Simulation summary

Formula & Symmetry & Case & Method & Remark & Result \\
\hline
first transition state in the aqueous cleavage of the Si-Si bond of Si(BH3⁻)(SiH3)(OH)-SiH3 (a cluster model of silicon with boron) by HF2⁻ & - & 3 further explicit waters, etchant at 1 mol/L, direct path with no adduct; at this point: Si-F forms and Si-Si breaks & ωB97M-V/SMD//B3LYP-D4 & continuum solvation is poor at so high a charge & Wiberg bond order between the central Si and the leaving Si 0.24; IAO atomic charge at the Si centre 1.11 e; net atomic charge of the leaving Si from IAO population analysis -0.23 e; Si-F Wiberg bond order (forming bond) 0.47 \\
amorphous InGaZnO4 of low density (5.53 g/cm³) & - & O atom (bonded to 1 In and 2 Ga; 2.81 Å from the defect) at an O vacancy holding one H (charge +1; as H on metal; the missing O was bonded to 1 In, 1 Ga and 1 Zn; nearest metals Ga at 1.7 Å, Zn at 2.0 Å, In at 2.3 Å, Ga at 2.8 Å and Ga at 3.3 Å) & LAK on r2SCAN geometries & such values missed their lab check; a learned potential made the glass; includes a lasting rearrangement of the glass & C_Q(¹⁷O) 5.77 MHz \\
SO$_2$ on θ = 0.25 ML O (fcc hollows, 2×2) on Ir(111) & - & not dissociated, surface concentration 0.98E14 cm-2 & r2SCAN+rVV10 & a bond of the surface opens & shortest O(adsorbate)-Ir(surface) bond length 2.06 angstrom; shortest S(adsorbate)-O(surface) bond length 1.54 angstrom; largest Δd(S-O) on adsorption 0.106 angstrom \\
As-doped Si$_3$Ge (P-4m2, 6.25% of Ge sites substituted, 7.5×10²⁰ cm⁻³) & - & ordered alloy, periodically repeated neutral dopants, lattice constants fixed at the undoped r2SCAN values, no SOC & TASK on r2SCAN geometries & the same calculation in HSE06 missed its lab check; the sampled k-points may miss some valleys & Fermi level position with respect to the valence band edge (E$_F$ − E$_v$) 1.193 eV; electron optical mass 0.437 m0; bare plasma energy 1.54 eV \\
P substituting for Co at the Σ11 (113)[1-10] symmetric tilt grain boundary in fluorite CoSi2 & - & 2.13 solute atoms per nm² & LAK + Landauer transport & the same calculation in r2SCAN missed its lab check on pure metals' clean boundaries; may not be converged & solute-induced increase in specific grain boundary resistance 0.080 fΩ m²; AR 2.15 fΩ m²; mean electron reflectivity 63.1 %; Landauer G/A 0.2939 ×10¹⁵ S/m² \\
ZrO$_2$ in the polar orthorhombic Pca2_1 structure with La replacing 3.12% and Ga replacing 3.12% of the cations, charge-balanced by vacancies on 1.56% of the O sites & - & stress-free, Zr$_{30}$LaGaO$_{63}$ SQS supercell, one configuration & LDA & - & one third of the trace of the static dielectric tensor at fixed strain 24.9; static k value along the long a-axis at fixed strain 22.1; κ along b (static, fixed strain) 26.0; ε$_{33}$^S (static, polar axis c) 26.7 \\
tetragonal P4mm PbTiO$_3$(001) slab between two Ni-terminated NiAl(001) contacts held at the same potential & - & thickness 17 cation planes, terminated by TiO$_2$, NiAl in the CsCl structure strained to match the ferroelectric, abrupt junctions, single-domain state, plane 1 at the interface that P points away from & r2SCAN+rVV10 & not checked against measurements & out-of-plane polar off-centering of cations relative to anions in cation plane 1 0.28 angstrom; out-of-plane polar off-centering of cations relative to anions in cation plane 2 0.31 angstrom; out-of-plane polar off-centering of cations relative to anions in cation plane 3 0.27 angstrom; out-of-plane polar off-centering of cations relative to anions in cation plane 4 0.34 angstrom; out-of-plane polar off-centering of cations relative to anions in cation plane 5 0.27 angstrom; out-of-plane polar off-centering of cations relative to anions in cation plane 6 0.34 angstrom \\
clean Si(100)-p(2×2) surface with asymmetric dimers & - & Br atom (in Br3Ti; bonded to Ti, and to Si of the surface; one of 2 alike) of reacted TiBr4 (split into Br3Ti (on Si) and Br (on Si)), adsorption density 0.85 nm⁻² & HSE06 ΔSCF on r2SCAN+rVV10 geometries & not checked against measurements; other products may be lower & chemical shift ΔE$_b$ of the bromine 3d5/2 binding energy relative to bromine bonded to titanium in TiBr$_4$ vapour -1.13 eV \\
CH adsorbed on tetragonal MoSi$_2$(110) with mixed Mo/Si termination & - & - & r2SCAN+rVV10//rev-vdW-DF2 & the same calculation in rev-vdW-DF2 missed its lab check & formation energy relative to CH$_4$(g) and H$_2$(g) 0.25 eV \\
cubic MgO & Fm-3m & B$_\text{O}$ center & r2SCAN with HSE06 band edges & - & highest thermodynamically stable charge state 5 e; lowest thermodynamically stable charge state -2 e \\
clean Co(0001) & - & reaction Hf(NMe2)4 → C8H23HfN4* + H* (by C-H scission; Hf(NMe2)4 = tetrakis(dimethylamido)hafnium) at a full inhibitor layer of 3-hexyne (bound by hexyne → C6H9* + ½ H2; 3.4 per nm²), less one molecule per cell,, 1.47 nm² periodic slab model & r2SCAN+rVV10 & not checked against measurements & saddle-point energy relative to the isolated reactants 0.16 eV; ΔE‡ (from the adsorbed state) 1.04 eV; reaction energy with the products still adsorbed, referenced to the separated reactants -0.55 eV \\
wurtzite ZnO & P63mc & N on O's site next to a vacancy of Zn, in its lowest form at each charge & HSE06 & not checked against measurements & hydrostatic strain-induced shift in formation energy for charge state q = +1 at ΔV/V = -1.5%, with E$_F$ at the valence band maximum 184 meV; hydrostatic strain-induced shift in formation energy for charge state q = +1 at ΔV/V = +1.5%, with E$_F$ at the valence band maximum -202 meV; change in defect formation energy at -2% biaxial strain in the (001) plane for charge state +1, with the Fermi level at the VBM 231 meV; change in defect formation energy at +2% biaxial strain in the (001) plane for charge state +1, with the Fermi level at the VBM -365 meV; formation energy at -1% strain under [100] uniaxial stress relative to the unstrained crystal, charge state +1, energetically most favourable orientation, Fermi level at the valence band maximum 40 meV; formation energy at +1% strain under [100] uniaxial stress relative to the unstrained crystal, charge state +1, energetically most favourable orientation, Fermi level at the valence band maximum -49 meV \\